| Crystal | Symmetry | Case | Theory | Mean clamped-ion dielectric constant |
|---|---|---|---|---|
| AlBN2 | P3m1 | -1.6% biaxial strain in the (0001) plane | DFT-PBE | 4.900 |